First-principles data

gas-phase dissociative ionization e⁻ + Y(OH)(OEt)2 → Y(OEt)2 + OH⁺ + 2 e⁻ | PBE0-D3(BJ)//ωB97X-D3(BJ) (remark: not checked against measurements) | thermochemical threshold energy at 0 K 17.99 eV
the reaction Si2H6* → SiH3SiH2* + H* on Ru(0001) precovered with 11.8 F per nm², 1.02 nm² cell | optB88-vdW//rev-vdW-DF2 (remark: the same calculation in rev-vdW-DF2 missed its lab check on clean surfaces' barriers; it may split as it lands; the barrier may be too high, as the path starts above the reactants' lowest state; an earlier saddle may be higher) | activation barrier from the adsorbed reactant 0.78 eV
4H-SiC, Mg_Si-Va_Si, on two quasi-cubic Si lattice sites, total spin moment 1 μB in the +1 charge state and 0 μB in the 0 charge state | hybrid DFT (HSE06) (remark: the spin is unsure; may be a broken-symmetry spin state; the same atoms are lower as another defect; such values missed their lab check) | relaxation energy (charge +1, from the geometry of charge 0) 0.32 eV | Huang Rhys factor (charge +1, from the geometry of charge 0) 5.4 | effective phonon energy (charge +1, along the +1/0 configuration coordinate) 50 meV | relaxation energy (charge 0, from the geometry of charge +1) 0.41 eV | Huang Rhys factor (charge 0, from the geometry of charge +1) 6.3 | effective phonon energy (charge 0, along the +1/0 configuration coordinate) 57 meV
RuO₂ (P4₂/mnm), bound N–vacancy pair, with the vacancy on the O site, | RPBE on rescaled r2SCAN geometries (remark: not checked against measurements; run without spin, though r2SCAN would give the crystal moments) | log10 of the vacancies per host atom needed to trap half of the N (100 °C) -68.0 | log10 of the vacancies per host atom needed to trap half of the N (400 °C) -37.5 | log10 of the vacancies per host atom needed to trap half of the N (800 °C) -23.4
bare Ta(110), ordered monolayer of the alkyne C20H38 (R-C≡CH → RCC* + ½ H2, R = octadecyl), 5.21 molecules per nm², 2 per cell | rev-vdW-DF2 | number of gauche bonds in the tails 0 per cell | mean number of bonds to the surface 6 per molecule | mean bond length from the molecule's C to the surface's Ta 2.23 Å
(101) surface of α-cristobalite SiO₂ with 4.9 Q³ silanols per nm², reaction O-Ti(OEt)3* + H → O-Ti(OEt)2* + EtOH (ligand's removal by a hydrogen atom; following O-H* + Ti(OEt)4 → O-Ti(OEt)3* + EtOH; the grafted Ti is bonded to one O of the surface), periodic cell with a 1.63 nm² cross section | HSE06-D3(BJ)//r2SCAN+rVV10 with a ωB97M-V cluster correction (remark: not checked against measurements) | adsorption energy before reaction (negative if bound) 0.07 eV | reaction energy (from the separated reactants to the separated products) -0.74 eV | reaction energy (from the separated reactants to the adsorbed products, before desorption) -1.46 eV | desorption energy of the gaseous product 0.71 eV
interstitial H near the interface of SiO2 on relaxed Si0.25Ge0.75(001), 1.5 Å into the amorphous SiO2 from interface 2, bonded to 1 O at charge +1, bonded to 1 Si at charge -1, Fermi level at the VBM of Si0.25Ge0.75, against H2 molecules | DFT (r2SCAN) (remark: one site in one model; its depth differs with its charge; not checked against measurements) | formation energy (charge -1) 1.61 eV
intermediate in the aqueous cleavage of the Ti-N bond of Ti(NH2)3-NHTi(NH2)3 (a cluster model of a nitrogen-rich nitride of Ti) by HF with H3O⁺, 3 further explicit waters, etchant at 1 mol/L, its parts already together, a path on which the metal first binds the new group; at this point: with the bond whole and a new group other than water on the metal | ωB97M-V/SMD//B3LYP-D4 | Ti-N Wiberg bond order (bond to the leaving group) 0.51 | intrinsic atomic orbital charge on the central Ti 1.41 e | intrinsic atomic orbital charge on the leaving N -0.92 e
the aqueous cleavage of the Hf-N bond of HfF3-NHHf(OH)3 (a cluster model of the oxidised surface of a nitride of Hf) by F⁻, 3 further explicit waters, etchant at 1 mol/L, a path on which the metal first binds the new group | ωB97M-V/SMD//B3LYP-D4 (remark: this method missed its lab check; the metal has fewer neighbors than in many solids, so may react far more easily than its film; the metal may hold too few waters; ωB97M-V's barriers on metals are below measured ones; forms with a further bridge, which can be much lower, were left out) | Gibbs energy barrier at 25 °C (largest rise from the reactants or any minimum reached first) 97.0 kJ/mol | log10 of the Eyring rate per bond in s⁻¹ (25 °C, 1 mol/L of etchant) -4.2
clean 2×1-reconstructed Si₀.₂₅Ge₀.₇₅(001) surface, band of the wag of BH2 bonded to Si (one mode per cell) at the reacting site after the step BH3(g) → BH2* + H* (at the two atoms of one dimer (bare Si and bare Si)), lateral cell size 2.5 nm² | rev-vdW-DF2 (remark: the product may have lower forms) | harmonic wavenumber 814 cm-1
Ru at the Cu(111)/W(110) coincidence interface, area per solute 1.11 nm², surface cell ratio 10:8, relative rotation 5.3°, residual W strain -0.3% / -2.3% | RPBE (remark: not checked against measurements; an idealized interface, with no sites tried inside the W) | segregation energy from a substitutional site in bulk Cu (negative if bound) (most stable site) -1.00 eV
amorphous In-Ga oxide (In:Ga = 2:1), O atom (bonded to 2 In and 1 Ga; 3.19 Å from the defect) at interstitial H (charge -1; as a hydroxyl; nearest metals Ga at 2.4 Å, In at 2.5 Å, In at 2.6 Å, In at 2.6 Å and In at 2.9 Å) | LAK on r2SCAN geometries (remark: such values missed their lab check; a learned potential made the glass; it may ionize in a larger cell; metals trap two of the electrons, and in HSE06 such forms are almost never as stable as charge +1) | quadrupole coupling C_Q of ¹⁷O 4.47 MHz
gallium zinc oxide (amorphous, 1 Ga per 2 Zn), O atom (neighbours Ga at 1.93 Å (which has 3 O), Zn at 2.02 Å (4 O), Zn at 2.02 Å (4 O), Zn at 2.04 Å (4 O); 2.87 Å from the defect) at an O vacancy holding one H (charge 0; as H on metal; the missing O was bonded to 2 Ga and 1 Zn; nearest metals Zn at 1.7 Å, Ga at 2.1 Å, Ga at 2.1 Å, Ga at 3.4 Å and Zn at 3.4 Å) | DFT (r2SCAN) (remark: not checked against measurements; a learned potential made the glass; it may ionize in a larger cell; this form is never the stable one in HSE06) | isotropic ¹⁷O hyperfine coupling -82.0 MHz | principal ¹⁷O hyperfine value (smallest in size) -70.0 MHz | principal ¹⁷O hyperfine value (middle in size) -70.0 MHz | principal ¹⁷O hyperfine value (largest in size) -104 MHz
wet-etch step in which aqueous OH⁻ breaks the In-P bond of the InP cluster model In(OH)₂(H₂O)-PH₂, hydrolysis reaction, 2 additional explicit waters, etchant concentration 1 mol/L | ωB97M-V/C-PCM//B3LYP-D4 (remark: this method missed its lab check; includes the metal's uptake of water; the metal may hold too few waters) | Gibbs energy of the reactant complex relative to the separated reactants (25 °C) -71.1 kJ/mol | Gibbs energy of the first transition state relative to the separated reactants (In-P breaks, 25 °C) 37.6 kJ/mol | Gibbs energy of the intermediate relative to the separated reactants (with the bond broken and no new group other than water on the metal, 25 °C) 27.7 kJ/mol | Gibbs energy of the second transition state relative to the separated reactants (H transfer, 25 °C) 34.5 kJ/mol | Gibbs energy of the product complex relative to the separated reactants (25 °C) -27.8 kJ/mol
Mo₂C (Pbcn), Be_C defect | RPBE on r2SCAN geometries (remark: not checked against measurements) | solution energy (against bulk Be and diamond) 1.92 eV
HfZrO₄ (Pc), La_Hf-Va_O, polar orthorhombic phase, Hf and Zr in alternate (001) planes, charge 0, spin 1/2, on the O site with 2 Hf and 1 Zr at a mean 2.11 Å, about C1 symmetry, nucleus: Zr with 6 O at 2.04 to 2.23 Å, with the most spin | PBEsol on HSE06 geometries (remark: the isotropic part lacks core polarization) | axial ⁹¹Zr hyperfine coupling b (A∥ = a + 2b) -14.5 MHz
indium gallium oxide (amorphous, 1 In per 5 Ga), O atom (bonded to 1 In and 3 Ga; 3.84 Å from the defect) at an O vacancy (charge +2; the missing O was bonded to 3 Ga; nearest metals Ga at 2.1 Å, Ga at 2.5 Å, Ga at 2.8 Å, Ga at 3.1 Å and Ga at 3.2 Å) | DFT (r2SCAN) (remark: not checked against measurements; a learned potential made the glass; without the cell's charged background, about 0.2 eV higher per unit of positive charge; with the core hole its sign may differ) | initial-state O 1s binding-energy shift (relative to its element's mean in the defect-free film) -0.21 eV | initial-state O 1s binding-energy shift (relative to the same atom without the defect) 0.14 eV
hydroxylated bixbyite Y2O3(111), with 3.1 bridging OH per nm², etch step *Y + *OH + HF(g) + HF(g) → *Y-F + HF(g) + H2O(g) (HF turning OH into H2O, with a second HF as the proton's relay), lateral cell area of 1.94 nm² | ωB97M-V//r2SCAN+rVV10 (remark: not checked against measurements; a barrierless path may exist; a higher saddle may lie on the way; the product is barely a minimum; the saddle covers only a later part of the step; the saddle covers only part of the step; the saddle may be that of another motion) | reverse barrier (from the adsorbed products) 0.01 eV
Ti₂N (P4₂/mnm), Pᵢ defect, most stable, P-for-N kick-out, P surrounded by 6 Ti, host N relaxed off lattice sites, μ_P from PH₃ with loss of H₂ | RPBE on rescaled r2SCAN geometries (remark: not checked against measurements; the lowest interstitial has a host atom off its site, which may take a high barrier to reach; in the undisturbed crystal it would dissolve less, bind to vacancies more strongly and perhaps move faster) | solution energy (without zero-point energy) 0.85 eV | solution energy (with zero-point energy from r2SCAN) 0.70 eV
Al3Sc (Pm-3m), L12 structure, in shear on (110) along [1-10], other stresses relaxed | DFT (r2SCAN) | true shear stress (at 1.4% shear strain) 1.17 GPa | true shear stress (at 3.5% shear strain) 2.87 GPa | true shear stress (at 7% shear strain) 5.46 GPa | true shear stress (at 10.5% shear strain) 7.62 GPa | true shear stress (at 14% shear strain) 9.26 GPa | true shear stress (at 17.5% shear strain) 10.1 GPa
acetylacetone (enol) adsorbed on bare WC(0001), ending in W, molecular adsorption, coverage 1.14 nm⁻² | vdW-DF2 | shortest bond from adsorbate O to surface W 2.17 Å
C (Fd-3m), Ti on C's site, charge +1, spin 1/2, about C1 symmetry, nucleus: C with 4 C at 1.52 to 1.55 Å, 3.86 Å from the atom with the most spin, the higher in isotropic coupling's size of 2 such | hybrid DFT (HSE06) | isotropic ¹³C hyperfine coupling a 16.6 MHz | axial ¹³C hyperfine coupling b (A∥ = a + 2b) 4.76 MHz | net spin on the atom (in its Voronoi cell) 0.033 electrons | net s spin on the atom (in its PAW sphere) 0.003 electrons | net p spin on the atom (in its PAW sphere) 0.023 electrons
Cu replacing Ga near the interface of an amorphous Al₂O₃ layer on amorphous InGa₃Zn₂O₈, 0.4 Å into the amorphous InGa3Zn2O8 from interface 1, at a site bonded to 4 O, Fermi level at the VBM of amorphous InGa3Zn2O8, against fcc Cu and α-Ga | hybrid DFT (HSE06) (remark: one site in one model; includes a wider rearrangement of the stack; not converged with the cell's size; an unsure charge correction; a broken-symmetry spin state; its depth differs with its charge; a hybrid's energy for a metal is a doubtful reference; not checked against measurements) | formation energy (charge +4) -0.84 eV
pristine MgO(100), ordered monolayer of the carboxylic acid C9H18O2 (R-COOH → RCOO* + H*, R = octyl, H* on a surface anion), packing density 3.25 molecules/nm², 2 per supercell | optB88-vdW on rev-vdW-DF2 geometries (remark: not checked against measurements) | reaction energy per molecule (from the uncoated surface and the gas, negative if favourable) -2.31 eV
N on Si's site with added H near the interface of HfO2 on Si(001), 8.2 Å into the Si from interface 2, the lower (001) face of Si against HfO2 | DFT (r2SCAN) (remark: one site in one model; shallow levels aren't counted; the passivant doesn't stay bonded at the defect) | stable charge across the gap of Si 0.00 e
[La(C₃H₃O₄)(H₂O)₈]²⁺ complex in water, tricapped trigonal prismatic, singlet, ligand bound by 1 carboxyl O, protonated at carboxyl O; ligand, in any protonation state: malonate | ωB97M-V/SMD//B3LYP-D4 with no outer waters | intrinsic atomic orbital charge on La 1.71 e | intrinsic atomic orbital charge on the malonate ligand -0.63 e | mean intrinsic atomic orbital charge per water ligand 0.12 e | intrinsic atomic orbital charge on the most positive H 0.433 e
4H-SiC/SiO₂ heterostructure formed on the polar faces, Si atom (bonded to 3 C at 1.84 to 1.85 Å and 1 F at 1.84 Å; bonded to the added F; 0.9 Å into the 4H-SiC from the interface at the Si face (0001) of 4H-SiC) at an O vacancy with added F (charge +1; 0.9 Å into the amorphous SiO2 from the interface at the Si face (0001) of 4H-SiC) in a stack | PBEsol ΔSCF on HSE06 geometries (remark: atoms' shifts narrowly missed their lab check; one small model of the interface; the frozen core made Si's shifts 12% too large in test molecules) | core-level Si 2p binding-energy shift (relative to the mean line inside the 4H-SiC without the defect) 1.75 eV | initial-state part of the Si 2p shift (relative to the mean line inside the 4H-SiC without the defect) 1.60 eV | final-state (screening) part of the Si 2p shift (relative to the mean line inside the 4H-SiC without the defect) 0.15 eV
adsorbate-free (111) surface of CoSi₂ with Si/Co/Si as its top three atomic layers, Sn atom (bonded to 2 Cl, and to Si of the surface) of intact adsorbed SnCl4, surface coverage 0.91 nm⁻² | r2SCAN+rVV10 (remark: partly dissociated, with a bond stretched by over 18%; at best metastable, as a reacted form is lower) | shortest bond length Sn-Cl 2.34 Å | longest bond length Sn-Cl 2.35 Å | bond length Sn-Si (to the surface) 2.63 Å | height above the adsorbate-free surface's top heavy atom 2.5 Å
monoclinic P21/c HfO₂ co-doped with Sc (12.5%) and Mo (6.25%) on the cation sublattice, fully relaxed, single Hf₂₆Sc₄Mo₂O₆₄ SQS | HSE06 on r2SCAN+rVV10 geometries (remark: not checked against measurements) | highest filled level relative to the polar Pca21 phase's (aligned at the anions) 0.05 eV | lowest empty level relative to the polar Pca21 phase's (aligned at the anions) -0.01 eV
Ge, Cd_Ge defect, at the measured lattice, charge 0, spin 1, about C3v symmetry, nucleus: Cd with 4 Ge at 2.51 to 2.57 Å, part of the defect, 2.57 Å from the atom with the most spin | hybrid DFT (HSE06) (remark: probably depends on the cell's size; sensitive to the k-mesh; rough, as it's sensitive to the k-mesh; the isotropic part lacks core polarization) | principal ¹¹¹Cd hyperfine value (smallest in size) 73.7 MHz | principal ¹¹¹Cd hyperfine value (middle in size) 73.7 MHz | principal ¹¹¹Cd hyperfine value (largest in size) 148 MHz
InP, Si_In-Hᵢ, lowest-energy configuration for each charge state | hybrid DFT (HSE06) (remark: the pair may not be bound) | change in formation energy at a hydrostatic volume change of -1.5% (charge +2, Fermi level at the valence band top) 2 meV | change in formation energy at a hydrostatic volume change of +1.5% (charge +2, Fermi level at the valence band top) -4 meV | change in formation energy at -2% biaxial strain in the (001) plane in the most favourable orientation (charge +2, Fermi level at the valence band top) 108 meV | change in formation energy at +2% biaxial strain in the (001) plane in the most favourable orientation (charge +2, Fermi level at the valence band top) 189 meV | change in formation energy at -1% strain under uniaxial stress along [110] in the most favourable orientation (charge +2, Fermi level at the valence band top) 92 meV | change in formation energy at +1% strain under uniaxial stress along [110] in the most favourable orientation (charge +2, Fermi level at the valence band top) 23 meV
TiAl (P4/mmm), L10 structure, in compression along [110], other stresses relaxed | DFT (r2SCAN) | volume change (at 12% compressive strain) -6.3 %